Calculated properties

SOGGA predicts that Ga2 La1 Ni2 Sc1 (space group No. 164) has a cell volume per atom of 17.6 Å^3/atom. r2SCAN gives As1 Na1 Se2 (space group No. 166) (remark: doubtful) a harmonic average of the effective mass of holes over crystal directions of 0.750 mₑ. vdW-DF3-opt1 gives C4 Ca1 Hg1 N4 S4 (space group No. 82) an E$_{form}$ of -0.16 eV atom⁻¹. PBEsol predicts that Ag1 Al6 Sr1 (space group No. 123) has a C33 of 110.4 GPa, a C44 of 42.51 GPa, a Poisson's ratio (Hill) of 0.282, an aggregate compressional wave velocity V$_P$ of 5.564 km s⁻¹, a transverse acoustic velocity v$_T$ in polycrystalline form of 3.067 km s⁻¹ and a Debye temperature derived from elastic moduli of 372.6 K. N12 gives FeGa3 (space group P42/mnm) (on the lattice of OsGa3) a calculated smallest valence-to-conduction band gap at the same k-point of 0.707 eV. HSE06 predicts that B1 burnt lime (+2% biaxial (110) strain at constant perpendicular cell length) has a calculated smallest valence-to-conduction band gap at the same k-point of 5.641 eV. Experimentally, unstrained CaO (NaCl type, Fm-3m) has a smallest direct gap of 6.88 eV (single crystal, 2 K, direct gap at X point). r2SCAN+rVV10 gives Ag1 Au1 Pt1 Y1 (space group No. 119) a density of states N(E) averaged over approximately E$_F$ ± 0.2 eV of 0.413 states/eV per atom and an average electron speed at the Fermi level of 5.399 10⁵ m/s. optB88-vdW predicts that nickel disilicide (space group No. 225) (+3% strain along [110], no Poisson relaxation) has a lowest optical-branch frequency at the BZ center (negative for an imaginary mode) of 253.6 1/cm. PET-OMAD-S (machine-learned potential) predicts that Ge11 Pb3 (space group No. 160) (remark: without LO-TO splitting) has a highest optical phonon frequency at Γ of 262 1/cm. r2SCAN predicts that Bi1 In3 Pt1 (space group No. 8) (remark: doubtful: the cell and its end members may not have kept one structure) has a mixing energy relative to In$_3$Bi$_2$ and In$_3$Pt$_2$ in the P$\bar{3}$m1 structure of 13.12 meV per atom. r2SCAN+SOC gives In3 Ir2 Mg3 Pd1 (space group No. 189) a density of states N(E) averaged over approximately E$_F$ ± 0.2 eV of 0.404 states/eV per atom. HSE06 gives MgHg2Zn3Te6 (space group P3m1) (-3.6% uniaxial strain along [0001], other dimensions held) a lowest optical-branch frequency at the BZ center (negative for an imaginary mode) of 16.38 1/cm. N12 gives BiNbO4 (space group P-1) (remark: doubtful: it includes the strain energy of another functional's geometry) an E$_{form}$ of -2.14 eV atom⁻¹. PBEsol predicts that B2 Ba3 Hf3 O12 (space group No. 189) (remark: without LO-TO splitting) has a highest optical phonon frequency at Γ of 1327 1/cm. TM gives Al1 Ga1 Zr4 (space group No. 97) a calculated VBM–CBM gap of 0.00 eV. PBEsol predicts that Fe6Co4MnNi (space group C2/m) has an aggregate compressional wave velocity V$_P$ of 6.172 km s⁻¹, a transverse acoustic velocity v$_T$ in polycrystalline form of 3.251 km s⁻¹ and a Debye temperature derived from elastic moduli of 486.2 K. r2SCAN gives As1 Ga1 In2 P2 (space group No. 156) a lowest optical-branch frequency at the BZ center (negative for an imaginary mode) of 46.93 1/cm, an orientation-averaged phonon thermal conductivity at 300 K of 22.92 W m⁻¹ K⁻¹, a phonon thermal conductivity perpendicular to the c-axis at 300 K of 23.04 W m⁻¹ K⁻¹, a κ$_L$ along the c axis at 300 K of 22.67 W m⁻¹ K⁻¹ and an orientation-averaged phonon thermal conductivity at 300 K for isotopically pure material of 23.08 W m⁻¹ K⁻¹. HSE06 predicts that Au1 Ni1 Sb1 (space group No. 216) has a lowest optical-branch frequency at the BZ center (negative for an imaginary mode) of 114.5 1/cm. PBEsol gives ZnCdSe2 (space group Cm) a cell volume per atom of 25.1 Å^3/atom. r2SCAN predicts that Cl3 Cs2 F1 H2 (space group No. 42) (+1.2% [100] uniaxial strain) (remark: without LO-TO splitting) has a highest optical phonon frequency at Γ of 2833 1/cm. PBEsol predicts that C1 Ta1 V2 (space group No. 194) (remark: without LO-TO splitting) has a highest optical phonon frequency at Γ of 711 1/cm. r2SCAN gives Ni1 Rh1 Y2 (space group No. 123) a lowest optical-branch frequency at the BZ center (negative for an imaginary mode) of 85.03 1/cm. r2SCAN gives C6 Hf1 Si2 Ti3 (space group No. 156) (remark: doubtful) a low-frequency dielectric constant of 21.3. r2SCAN predicts that Ga1 Ge1 Sr2 (space group No. 38) has an E$_{form}$ of -0.65 eV atom⁻¹.